Computed values

When the aqueous reaction HCl + W(O)2(OH)(NHW(O)2(OH)) → W(O)2(OH)(NH2) + W(O)2Cl(OH) (undissociated molecules at 1 mol/L in pure water, no explicit solvent) is calculated with DLPNO-CCSD(T)/CBS//B3LYP-D4 plus ωB97M-V/SMD solvation (remark: checked against only a few measurements), the change in Gibbs energy on reaction at 25 °C is -65.1 kJ mol⁻¹.

When the aqueous-phase reaction between S(O)2(OH)(OOH) and GeH(GeH3)3 forming H2SO4 and Ge(OH)(GeH3)3 (undissociated molecules at 1 mol/L in pure water, no explicit solvent) is calculated with ωB97M-V/C-PCM//B3LYP-D4 (remark: checked against only a few measurements), the change in Gibbs energy on reaction at 25 °C is -361.0 kJ mol⁻¹.

We ran ωB97M-V/C-PCM//B3LYP-D4 on the aqueous-phase reaction H2O2 + Si(OH)3(OS(O)2(OH)) → H2SO4 + Si(OH)3(OOH) (undissociated molecules at 1 mol/L in pure water, no explicit solvent) (remark: checked against only a few measurements) and found that its change in Gibbs energy on reaction at 25 °C is 8.5 kJ mol⁻¹.

We ran PBE0-D3(BJ)/SMD//B3LYP-D4 on HF + SiF3(Si(GeH3)2(SiH3)) → SiF4 + SiH(GeH3)2(SiH3) (in water) (undissociated molecules at 1 mol/L in pure water, no explicit solvent) (remark: checked against only a few measurements; the continuum hydrates HF too weakly) and found that its change in Gibbs energy on reaction at 25 °C is -97.6 kJ mol⁻¹.

We ran LC-ωPBE-D3(BJ)/SMD//B3LYP-D4 on the aqueous reaction HOCl + SiH4 → HCl + SiH3(OH) (undissociated molecules at 1 mol/L in pure water, no explicit solvent) (remark: checked against only a few measurements) and found that its change in Gibbs energy on reaction at 25 °C is -332.2 kJ mol⁻¹.

When the aqueous-phase reaction between Br2 and Al(OH)2(NH2)(H2O) forming NH2Br and AlBr(OH)2(H2O) (undissociated molecules at 1 mol/L in pure water, no explicit solvent) is calculated with ωB97M-V/SMD//B3LYP-D4 (remark: checked against only a few measurements), the change in Gibbs energy on reaction at 25 °C is 34.6 kJ mol⁻¹ and the reaction electronic energy is 39.6 kJ mol⁻¹.

We ran LC-ωPBE-D3(BJ)/SMD//B3LYP-D4 on the aqueous-phase reaction between HBr and Zn(OH)(TeH)(H2O)2 forming ZnBr(OH)(H2O)2 and TeH2 (undissociated molecules at 1 mol/L in pure water, no explicit solvent) (remark: checked against only a few measurements) and found that its change in Gibbs energy on reaction at 25 °C is -46.8 kJ mol⁻¹.

We ran ωB97M-V/SMD//B3LYP-D4 on the aqueous reaction H2O + Ge(OH)(OGeOH) → Ge(OH)2 + Ge(OH)2 (undissociated molecules at 1 mol/L in pure water, no explicit solvent) (remark: checked against only a few measurements) and found that its change in Gibbs energy on reaction at 25 °C is -6.4 kJ mol⁻¹ and its reaction electronic energy is 5.4 kJ mol⁻¹.

We ran LC-ωPBE-D3(BJ)/SMD//B3LYP-D4 on the aqueous-phase reaction between NH2OH and GeH(OH)2(SiH3) forming GeH(OH)2(ONH2) and SiH4 (undissociated molecules at 1 mol/L in pure water, no explicit solvent) (remark: checked against only a few measurements) and found that its change in Gibbs energy on reaction at 25 °C is -21.6 kJ mol⁻¹.

When the aqueous-phase reaction between SiF3(AsH2) and H2O2 forming SiF3(OAsH2) and H2O (undissociated molecules at 1 mol/L in pure water, no explicit solvent) is calculated with r2SCAN-D4/SMD//B3LYP-D4 (remark: checked against only a few measurements), the change in Gibbs energy on reaction at 25 °C is -379.8 kJ mol⁻¹.

We ran DLPNO-CCSD(T)/CBS//B3LYP-D4 plus ωB97M-V/SMD solvation on the aqueous reaction NH2OH + GeH3(GeH3) → GeH3(ONH2) + GeH4 (undissociated molecules at 1 mol/L in pure water, no explicit solvent) (remark: checked against only a few measurements) and found that its change in Gibbs energy on reaction at 25 °C is 15.1 kJ mol⁻¹.

When the aqueous-phase reaction between HCl and GeF3(NH2) forming NH3 and GeF3Cl (undissociated molecules at 1 mol/L in pure water, no explicit solvent) is calculated with LC-ωPBE-D3(BJ)/SMD//B3LYP-D4 (remark: checked against only a few measurements), the change in Gibbs energy on reaction at 25 °C is -8.9 kJ mol⁻¹.

When the aqueous reaction H3PO4 + Mo(O)2(OH)(NHMo(O)2(OH)) → P(O)(OH)2(OMo(O)2(OH)) + Mo(O)2(OH)(NH2) (undissociated molecules at 1 mol/L in pure water, no explicit solvent) is calculated with LC-ωPBE-D3(BJ)/SMD//B3LYP-D4 (remark: checked against only a few measurements), the change in Gibbs energy on reaction at 25 °C is -61.0 kJ mol⁻¹.

When the aqueous-phase reaction between HCl and Al(OH)2(AsH2)(H2O) forming AsH3 and AlCl(OH)2(H2O) (undissociated molecules at 1 mol/L in pure water, no explicit solvent) is calculated with DLPNO-CCSD(T)/CBS//B3LYP-D4 plus ωB97M-V/SMD solvation (remark: checked against only a few measurements), the change in Gibbs energy on reaction at 25 °C is -122.3 kJ mol⁻¹.

We ran DLPNO-CCSD(T)/CBS//B3LYP-D4 plus ωB97M-V/SMD solvation on the aqueous-phase reaction between HF and SiH2(NH2)(SiH3) forming SiH2F(NH2) and SiH4 (undissociated molecules at 1 mol/L in pure water, no explicit solvent) (remark: checked against only a few measurements; the continuum hydrates HF too weakly) and found that its change in Gibbs energy on reaction at 25 °C is -150.2 kJ mol⁻¹.

We ran r2SCAN-D4/SMD//B3LYP-D4 on the aqueous-phase reaction between HF and SiF3(SbH2) forming SiF4 and SbH3 (undissociated molecules at 1 mol/L in pure water, no explicit solvent) (remark: checked against only a few measurements; the continuum hydrates HF too weakly) and found that its change in Gibbs energy on reaction at 25 °C is -100.6 kJ mol⁻¹.

We ran DLPNO-CCSD(T)/CBS//B3LYP-D4 plus ωB97M-V/SMD solvation on the aqueous-phase reaction between CH3C(O)OOH and SiH2(NH2)2 forming CH3COOH and SiH(OH)(NH2)2 (undissociated molecules at 1 mol/L in pure water, no explicit solvent) (remark: checked against only a few measurements) and found that its change in Gibbs energy on reaction at 25 °C is -458.7 kJ mol⁻¹.

When the aqueous-phase reaction between H2O2 and GeF3(NH2) forming NH3 and GeF3(OOH) (undissociated molecules at 1 mol/L in pure water, no explicit solvent) is calculated with ωB97M-V/SMD//B3LYP-D4 (remark: checked against only a few measurements), the change in Gibbs energy on reaction at 25 °C is 33.2 kJ mol⁻¹ and the reaction electronic energy is 30.7 kJ mol⁻¹.

When the aqueous reaction SiH2F(SiH3) + H2O2 → H2O + SiHF(OH)(SiH3) (undissociated molecules at 1 mol/L in pure water, no explicit solvent) is calculated with r2SCAN-D4/SMD//B3LYP-D4 (remark: checked against only a few measurements), the change in Gibbs energy on reaction at 25 °C is -435.6 kJ mol⁻¹.

We ran r2SCAN-D4/SMD//B3LYP-D4 on the aqueous-phase reaction between CH3C(O)OOH and SiH3(CH3) forming CH3COOH and SiH2(OH)(CH3) (undissociated molecules at 1 mol/L in pure water, no explicit solvent) (remark: checked against only a few measurements) and found that its change in Gibbs energy on reaction at 25 °C is -413.1 kJ mol⁻¹.

When the aqueous-phase reaction [SiF3(SiH2BH3)]⁻ + H2O2 → [SiF3(OSiH2BH3)]⁻ + H2O (undissociated molecules at 1 mol/L in pure water, no explicit solvent) is calculated with LC-ωPBE-D3(BJ)/SMD//B3LYP-D4 (remark: checked against only a few measurements), the change in Gibbs energy on reaction at 25 °C is -515.6 kJ mol⁻¹.

When the aqueous reaction HOCl + H16Si10 (SMILES [SiH2]1[SiH]2[SiH2][SiH]3[SiH2][SiH]1[SiH2][SiH]([SiH2]2)[SiH2]3) → HCl + H16OSi10 (SMILES O[Si]12[SiH2][SiH]3[SiH2][SiH]([SiH2][SiH]([SiH2]3)[SiH2]1)[SiH2]2) (undissociated molecules at 1 mol/L in pure water, no explicit solvent) is calculated with LC-ωPBE-D3(BJ)/SMD//B3LYP-D4 (remark: checked against only a few measurements), the change in Gibbs energy on reaction at 25 °C is -314.2 kJ mol⁻¹.

When the aqueous-phase reaction between HF and Hf(OH)3(OHfF3) forming HfF4 and Hf(OH)4 (undissociated molecules at 1 mol/L in pure water, no explicit solvent) is calculated with ωB97M-V/C-PCM//B3LYP-D4 (remark: checked against only a few measurements), the change in Gibbs energy on reaction at 25 °C is -17.9 kJ mol⁻¹.

When the aqueous reaction H2O2 + Sn(OH)3(OSnF2(OH)) → SnF2(OH)(OOH) + Sn(OH)4 (undissociated molecules at 1 mol/L in pure water, no explicit solvent) is calculated with LC-ωPBE-D3(BJ)/SMD//B3LYP-D4 (remark: checked against only a few measurements), the change in Gibbs energy on reaction at 25 °C is 17.7 kJ mol⁻¹.